{"formula": "cubic Co8Mn3Si5", "sg": "Pm-3m, no. 221", "case": "(110)-oriented surface", "xc": "r2SCAN", "O adsorption energy (r2SCAN) [eV]": -0.906}
{"formula": "hexagonal Sn3Cu10", "sg": "P63/m, no. 176", "case": "(10-10)-oriented surface, slab: large", "xc": "r2SCAN", "O adsorption energy (r2SCAN) [eV]": 0.494}
{"formula": "tetragonal Pd7Ta", "sg": "I4/mmm, no. 139", "case": "(001)-oriented surface", "xc": "r2SCAN", "O adsorption energy (r2SCAN) [eV]": 1.17, "r2SCAN-calculated adsorption energy E_ads for CO [eV]": -2.03, "ΔE(O*) − ΔE(CO*) computed with r2SCAN [eV]": 3.20}
{"formula": "cubic PtFe3N", "sg": "Pm-3m, no. 221", "case": "(100)-oriented surface", "xc": "r2SCAN", "O adsorption energy (r2SCAN) [eV]": 0.039}
{"formula": "orthorhombic RhLaSb", "sg": "Pnma, no. 62", "case": "(010)-oriented surface", "xc": "r2SCAN", "O adsorption energy (r2SCAN) [eV]": -1.80, "r2SCAN-calculated adsorption energy E_ads for OH [eV]": -1.94, "ΔE(O*) − ΔE(OH*) computed with r2SCAN [eV]": 0.14}
{"formula": "cubic Co20V3B6", "sg": "Fm-3m, no. 225", "case": "(111)-oriented surface", "xc": "r2SCAN", "O adsorption energy (r2SCAN) [eV]": -1.499}
{"formula": "B1 ZrC", "case": "(100)-oriented surface, slab: large", "xc": "r2SCAN", "O adsorption energy (r2SCAN) [eV]": -0.30, "r2SCAN-calculated adsorption energy E_ads for OH [eV]": -0.10, "ΔE(O*) − ΔE(OH*) computed with r2SCAN [eV]": -0.20}
{"formula": "quadruple perovskite SmCu3Mn4O12", "sg": "Im-3", "case": "(110) surface", "xc": "r2SCAN", "O adsorption energy (r2SCAN) [eV]": 1.713, "r2SCAN-calculated adsorption energy E_ads for OOH [eV]": 2.88, "ΔE(O*) − ΔE(OOH*) computed with r2SCAN [eV]": -1.17}
{"formula": "tetragonal CuPt4Fe3", "sg": "P4/mmm, no. 123", "case": "(104)-oriented surface", "xc": "r2SCAN", "O adsorption energy (r2SCAN) [eV]": -0.29, "N adsorption energy (r2SCAN) [eV]": 0.06, "difference in adsorption energies (N minus O) at the r²SCAN level [eV]": 0.357}
{"formula": "B20 MnSi", "case": "(100)-oriented surface", "xc": "r2SCAN", "O adsorption energy (r2SCAN) [eV]": -0.819}
{"formula": "trigonal Ir2RuSi2", "sg": "P-3m1, no. 164", "case": "(01-11)-oriented surface", "xc": "r2SCAN", "O adsorption energy (r2SCAN) [eV]": 0.27, "r2SCAN-calculated adsorption energy E_ads for CO [eV]": -2.15, "ΔE(O*) − ΔE(CO*) computed with r2SCAN [eV]": 2.42}
{"formula": "Fe5Co4Ge", "sg": "C2/m", "case": "(100) surface", "xc": "r2SCAN", "O adsorption energy (r2SCAN) [eV]": -0.593}